## anatase titania [I4_1/amd, tetragonal], neutral Ti vacancy, supercell of 30 atoms
r2SCAN results
net magnetic moment of the simulation cell (spin only): 4 μB
maximum spin magnetic moment on a single atom: 0.540 μB

## InBN2 [P-4m2, tetragonal], Cd substitutional on In, on 1 of 8 sublattice sites
PBE results
remark: doubtful: the moment doesn't fit the electron count, so bands are partly filled on this k-mesh
net magnetic moment of the simulation cell (spin only): 0.810 μB
maximum spin magnetic moment on a single atom: 0.100 μB

## wurtzite boron monoarsenide, Se substitutional on As, 1-in-18 doping, with -2% equibiaxial strain parallel to (0001)
PBE results
remark: doubtful
net magnetic moment of the simulation cell (spin only): 0.143 μB
maximum spin magnetic moment on a single atom: 0.004 μB

## ZnCd2Te3 [I-4m2, tetragonal], Cu substitutional on Zn, on 1 of 5 sublattice sites
PBEsol results
remark: doubtful
net magnetic moment of the simulation cell (spin only): 0.239 μB
maximum spin magnetic moment on a single atom: 0.048 μB